m-HfO2, W-on-Hf substitution next to a La-on-Hf substitution, charge +2, spin 1/2, about C1 symmetry, nucleus: O with 1 O at 2.09 Å and 4 Hf at 2.19 to 2.56 Å, with the most spin by DD-PBE0 on HSE06 geometries -> isotropic hyperfine parameter a for ¹⁷O -69.7 MHz, A_dip(¹⁷O) (A∥ = A_iso + 2A_dip) -81.2 MHz, ¹⁷O quadrupole coupling constant -7.53 MHz, atomic spin population (Voronoi partitioning) 0.498 electrons
nitrogen on the oxygen site near the interface of a-Al2O3 on a-InGaZn4O7, at a depth of 6.4 Å in amorphous InGaZn4O7 from interface 1, with 1 Ga, 1 In and 2 Zn nearest neighbors by HSE06 (remark: one site in one model; a metastable level; the glass itself may hold the carrier; includes a wider rearrangement of the stack; this method missed its lab check; includes rebonding) -> mass-weighted displacement ΔQ between charge states +1 and 0 10.9 amu^½ Å
amorphous In-Zn-O with In:Zn = 2:1, O atom (bonded to 1 In and 3 Zn; 3.19 Å from the defect) at an O vacancy (charge +2; the missing O was bonded to 4 In; nearest metals In at 2.3 Å, In at 2.4 Å, In at 2.5 Å, In at 2.8 Å and Zn at 3.4 Å) by HSE06 on r²SCAN geometries (remark: such values missed their lab check; a learned potential made the glass) -> nuclear quadrupole coupling constant C_Q of ¹⁷O -2.95 MHz
gaseous TaCl5(PMe3), name: pentachloro(trimethylphosphine)tantalum by G0W0@ωB97X-D3(BJ)//ωB97X-D3(BJ) (remark: not checked against measurements) -> binding energy of occupied level 19 counted down from the HOMO, degenerate levels counted once 25.2 eV
W segregant at the Σ11 (332)[1-10] STGB in fcc Cu, Cu substitutional site, 3.3 Å off the boundary plane, 1 solute/1.20 nm² by r²SCAN (remark: this method missed its lab check) -> solute binding energy relative to a substitutional site in bulk Cu, negative if bound -0.15 eV
GaN(10-10) with NH2 and H coadsorbed one per site on all first-layer Ga and N atoms respectively, band of the wag of NH2 bonded to Ga (2 modes per cell) at the reacting site before the step N-H* + SiMe3(NMe2) → N-SiMe3* + HNMe2, in-plane cell area of 1.0 nm² by r²SCAN+rVV10 -> position of the band's lowest-lying mode in the harmonic approximation 694 1/cm, highest harmonic frequency in the band 702 1/cm
fluorinated rutile GeO2(110) (5.6 terminal F/nm², 5.6 bridging F/nm²) after replacement of 0.9 O/nm² with 2 F each, surface area of 1.07 nm² per cell by r²SCAN+rVV10 (remark: a rebuilt layer, which a real surface needn't reach; sensitive to the slab's thickness) -> highest occupied state of the slab's upper half relative to the vacuum level -9.40 eV, LUMO level of the upper half of the slab relative to vacuum -6.71 eV
O vacancy filled by one H in amorphous In-Hf-Zn oxide, In:Hf:Zn atomic ratio 3:1:2, q = -1, H–In = 1.76 Å, nearest O at 2.39 Å from H by r²SCAN (remark: a learned potential made the glass; this method's wavenumbers just missed their lab check) -> harmonic ν_max of H 1685 1/cm, QTAIM charge of H -0.44 e
Ru (P63/mmc), K migration by the vacancy mechanism, on Ru's site, paired with a vacancy of Ru by optB86b-vdW on r²SCAN geometries (remark: the same calculation in r2SCAN missed its lab check on differences between solutes) -> activation energy of diffusion with equilibrium vacancies 4.02 eV, activation energy of diffusion at a fixed vacancy concentration 1.08 eV
amorphous In-Ga-Zn oxide (In:Ga:Zn = 1:3:6), H atom (neighbours Ga at 1.64 Å (which has 4 O), Zn at 1.78 Å (4 O); nearest O at 2.44 and 2.47 Å) at an O vacancy holding one H (charge 0; as H on metal; the missing O was bonded to 1 Ga and 3 Zn; nearest metals Zn at 1.5 Å, Ga at 2.0 Å, Zn at 2.5 Å, Ga at 3.1 Å and Zn at 3.1 Å) by r²SCAN (remark: not checked against measurements; a learned potential made the glass; this form is never the stable one in HSE06) -> ¹H isotropic hyperfine coupling constant 17.1 MHz, principal hyperfine parameter Aii of ¹H (smallest in magnitude) 15.4 MHz, principal hyperfine parameter Aii of ¹H (second largest in magnitude) 16.1 MHz, largest-magnitude eigenvalue of the ¹H hyperfine matrix 19.8 MHz
non-crystalline CaMgSi2O6, one triplet O2 molecule, at one cell's bottleneck, in a ring of 2 Ca, 4 Si and 6 O atoms, centred 1.47 Å from the nearest atom of the undisturbed glass, closest contact O to O 2.34 Å by r²SCAN on r²SCAN+rVV10 geometries (remark: not checked against measurements; a learned potential made the glass; bonds of the glass change; the search can miss sites where the gas takes an electron or reacts) -> permeation barrier (highest point on the lowest-barrier path through the glass, relative to the free gas) 1.80 eV, bottleneck energy of the easiest diffusion path through the glass, relative to the most stable site 1.28 eV
sapphire (Al2O3), Si-on-Al substitution next to a Si-on-Al substitution, charge +1, spin 1/2, about C1 symmetry, nucleus: Si with 6 O at 1.70 to 1.89 Å, part of the defect, 3.77 Å from the atom with the most spin by DD-PBE0 on HSE06 geometries (remark: this charge is never the stable one) -> atomic spin population (Voronoi partitioning) 0.006 electrons
hexagonal-phase La2O3(0001), bare, band of the umbrella of CH3 bonded to Si (3 modes per cell) at the reacting site after the step SiMe3(NMe2) → SiMe3* + NMe2*, in-plane cell area of 1.2 nm² by r²SCAN+rVV10 (remark: such values missed their lab check in r2SCAN+rVV10; the product may have lower forms) -> intensity-weighted centroid of the harmonic frequencies 1270 1/cm, vibrational wavenumber in the harmonic approximation with hydrogen exchanged for deuterium 1006 1/cm
amorphous In-Ga-O with In:Ga = 2:1, O atom (of a hydroxyl; neighbours Ga at 2.04 Å (which has 6 O), In at 2.32 Å (5 O), In at 2.39 Å (6 O); H at 0.971 Å; 0.97 Å from the defect) at interstitial H (charge +1; as a hydroxyl; nearest metals Ga at 2.4 Å, In at 2.6 Å, Ga at 2.9 Å, In at 2.9 Å and In at 3.1 Å), 1 eV broadening applied, energy calibrant: measured ZnO peak by r²SCAN with half a core hole (remark: such values missed their lab check; a learned potential made the glass) -> X-ray absorption onset E_onset at the O K edge (0.25 Mb criterion) 533.57 eV, centre of gravity of the oxygen K-edge X-ray absorption spectrum over 528–548 eV 540.00 eV, O K-edge XAS peak position (1st of 3 peaks) 535.8 eV, O K-edge absorption peak energy (2nd of 3 peaks) 539.6 eV, photon energy at the 3rd of 3 O K-edge absorption maxima 542.2 eV
a 3-atom Fe cluster on TiN(111), with a full layer of NH in the places of the next N by r²SCAN+rVV10 (remark: an idealized termination; this method missed its lab check; reactions weren't searched for, so a lower one may exist) -> energy difference E(surface bonds broken) − E(lowest intact form) -0.59 eV
ZnO (P63mc) with Pb on 2.78% of the Zn sites (1.2×10²¹ cm⁻³), periodic array of neutral dopants, at the undoped r2SCAN lattice, no spin-orbit coupling by LAK on r²SCAN geometries (remark: not checked against measurements; one dopant per cell can't show mixed charge states) -> host-band free-carrier count per dopant 0.00
acetylacetone (enol) adsorbed on α-cristobalite SiO2(101) with 4.9 OCH3 per nm², coverage 0.61 per nm², intact by r²SCAN+rVV10 (remark: distant slab atoms move, so it may depend on the cell's size) -> adsorbate charge state from Bader charge analysis (net charge, electron gain negative) 0.01 e, adsorption-induced vacuum level shift 0.78 eV
Zr silicate Zr-O scission by HF with H3O⁺ (aqueous, cluster model ZrF3-OSi(OH)3), 3 more waters included explicitly, 1 mol dm⁻³ etchant with its components already associated, metal first takes up the new ligand by B3LYP-D4/C-PCM (remark: this method missed its lab check; the metal has fewer neighbors than in many solids, so may react far more easily than its film; the metal may hold too few waters; ωB97M-V's barriers on metals are below measured ones; forms with a further bridge, which can be much lower, were left out) -> G(top) − G(bottom) at 25 °C for the two points that set the ωB97M-V barrier 40.5 kJ/mol
bare InP(110), O atom (bonded to C, and to In of the surface) of intact adsorbed HCOOH, coverage 0.68 per nm² by r²SCAN ΔSCF on r²SCAN+rVV10 geometries (remark: its lab check passed, but had no case like this; less sure, as electrons probably drifted into a level that the hole pulls down) -> O 1s core ionization energy (relative to the vacuum level of the surface with no adsorbate, calibrated using one experimental peak) 537.66 eV
amorphous In-Zn-O with In:Zn = 1:2, H atom (neighbours Zn at 1.65 Å (which has 4 O), In at 1.85 Å (4 O); nearest O at 2.57 and 2.69 Å) at an O vacancy with one H 2.4 Å away (charge 0; as H on metal; the missing O was bonded to 2 In and 1 Zn; the metals nearest to the vacant site are In at 1.8 Å, Zn at 1.8 Å, In at 2.4 Å, In at 3.1 Å and Zn at 3.7 Å) by HSE06 on r²SCAN geometries (remark: not checked against measurements; a learned potential made the glass; this form is never the stable one in HSE06) -> ¹H isotropic hyperfine coupling constant 16.8 MHz, principal hyperfine parameter Aii of ¹H (smallest in magnitude) 14.8 MHz, principal hyperfine parameter Aii of ¹H (second largest in magnitude) 14.9 MHz, largest-magnitude eigenvalue of the ¹H hyperfine matrix 20.6 MHz
Si, F in an interstitial position next to a substitutional S dopant, charge 0, C1 but nearly Cs symmetry, local vibrational mode: the only one, mainly a stretch of Si-F by r²SCAN (remark: a nearby empty level may soften the modes too much) -> ²⁸Si→³⁰Si isotope shift of the harmonic frequency for one Si atom 1.62 Å from the defect's F -9.9 1/cm
the aqueous reaction HF + C2H8O2Si2 (SMILES O[Si]1(O)C[SiH2]C1) → SiF(OH)2(CH2SiH2CH3), undissociated molecules at 1 mol/L in pure water, no explicit solvent by LC-ωPBE-D3(BJ)/SMD//B3LYP-D4 (remark: checked against only a few measurements; the continuum hydrates HF too weakly) -> Gibbs free energy change for the reaction at 25 °C -188.6 kJ/mol
Mo (#229), Cd diffusion via vacancies, replacing molybdenum, with a molybdenum-site vacancy as its partner by r²SCAN -> QB(Cd, TS) from Bader charge analysis -0.24 e, μ(Cd) at the transition state 0 Bohr magnetons, relaxation volume at the saddle point -2.9 Å3, d_min(Cd-Mo) at the TS 2.76 Å
amorphous In-Zn-O with In:Zn = 5:1, O atom (of those within 4 Å) whose 1s level changes most at an O vacancy (charge 0) by LAK ΔSCF on r²SCAN geometries (remark: not checked against measurements; a learned potential made the glass; most sites may ionize in a larger cell; some sites aren't minima in HSE06; some sites include a lasting rearrangement of the glass) -> chemical shift of the O 1s binding energy with respect to its average in the defect-free film, averaged over the 8 O atoms bound to 3 In and 1 Zn 0.28 eV, mean O 1s binding energy of the 4 sites bound to 4 In minus that of all O atoms in the defect-free film 0.19 eV